| Crystal | Case | Theory | Calculated band gap [eV] | measured |
|---|---|---|---|---|
| GaN | (11-20) in-plane biaxial strain of +3%, no out-of-plane cell relaxation | LDA | 1.2 | unstrained GaN (P63mc): band gap = 3.44 eV (direct) |